Calculated properties

At the HSE06 level, tetragonal ordered CuIn0.5Al0.5S2 (space group No. 82) shows a total magnetic moment per atom of 0.0 μB per atom.
At the r2SCAN level, orthorhombic ZnIrNb (space group No. 62) shows a total magnetic moment per atom of 0.0 μB per atom.
According to r2SCAN, SrC2O2N2 (space group R3c) has a total magnetic moment per atom of 0.0 μB per atom.
According to r2SCAN+rVV10, monoclinic ZrHf3O (space group No. 8) has a total magnetic moment per atom of 0.0 μB per atom.
At the r2SCAN level, HfTi4N4 (space group I4/m) shows a total magnetic moment per atom of 0.0 μB per atom.
According to r2SCAN, weberite-type GaMgAg2F7 has a total magnetic moment per atom of 0.0 μB per atom.
According to r2SCAN, cubic Ag32TcY31 (space group No. 229) has a total magnetic moment per atom of 0.0 μB per atom.
At the r2SCAN+rVV10 level, monoclinic ZnCu2GeTe3S (space group No. 8) shows a total magnetic moment per atom of 0.0 μB per atom.
According to r2SCAN, Sr3Pd4As4 (space group Pmmm) has a total magnetic moment per atom of 0.0 μB per atom.
According to r2SCAN, hexagonal Ga4YLi (space group No. 187) has a total magnetic moment per atom of 0.0 μB per atom.
At the r2SCAN+rVV10 level, triclinic Au8NiCs8I15Br8 (space group No. 1) (remark: the magnetic order is undecided) shows a total magnetic moment per atom of 0.0 μB per atom.
At the r2SCAN level, monoclinic CrY16Se15S16 (space group No. 8) (remark: the magnetic order is undecided) shows a total magnetic moment per atom of 0.1 μB per atom.
At the r2SCAN+rVV10 level, tetragonal Bi4ZnCe2 (space group No. 115) shows a total magnetic moment per atom of 0.0 μB per atom.
According to PBEsol, orthorhombic Ni2Sc3Si3 (space group No. 63) has a total magnetic moment per atom of 0.0 μB per atom.
At the r2SCAN level, rhombohedral InAg6 (space group No. 148) shows a total magnetic moment per atom of 0.0 μB per atom.
According to r2SCAN, orthorhombic BaB4S7 (space group No. 31) has a total magnetic moment per atom of 0.0 μB per atom.
According to r2SCAN+rVV10, orthorhombic NiLu (space group No. 62) has a total magnetic moment per atom of 0.0 μB per atom.
According to r2SCAN, hexagonal InZnSc (space group No. 186) has a total magnetic moment per atom of 0.0 μB per atom.
According to r2SCAN+rVV10, cubic NbSnSrNaO6 (space group No. 216) has a total magnetic moment per atom of 0.0 μB per atom.
At the r2SCAN level, rhombohedral InPF6 (space group No. 166) shows a total magnetic moment per atom of 0.0 μB per atom.
At the r2SCAN level, GaTaF6 (space group Fm-3m) shows a total magnetic moment per atom of 0.0 μB per atom.
According to r2SCANh, Ga36PN35 (space group P3m1) has a total magnetic moment per atom of 0.0 μB per atom.
According to r2SCAN+rVV10, monoclinic BiPt3Ba6 (space group No. 11) has a total magnetic moment per atom of 0.0 μB per atom.
According to r2SCAN, monoclinic Ti3Zr2Ge4 (space group No. 14) has a total magnetic moment per atom of 0.0 μB per atom.
At the r2SCAN+rVV10 level, spinel CdLu2Se4 shows a total magnetic moment per atom of 0.0 μB per atom.
According to r2SCAN, trigonal Rh3Mg2Y (space group No. 164) has a total magnetic moment per atom of 0.0 μB per atom.
At the r2SCAN+rVV10 level, monoclinic CuHf4Si4 (space group No. 12) shows a total magnetic moment per atom of 0.0 μB per atom.
At the r2SCAN+rVV10 level, monoclinic NiMgBa (space group No. 11) shows a total magnetic moment per atom of 0.0 μB per atom.
At the r2SCAN+U level, tetragonal V16SnMg3O36 (space group No. 79) shows a total magnetic moment per atom of 0.0 μB per atom.
According to r2SCAN, tetragonal Ga2MnCr3 (space group No. 99) has a total magnetic moment per atom of 0.1 μB per atom.
According to r2SCAN, orthorhombic Zr4YN6 (space group No. 63) has a total magnetic moment per atom of 0.0 μB per atom.
According to HSE06, orthorhombic ZnLuKSe3 (space group No. 63) has a total magnetic moment per atom of 0.0 μB per atom.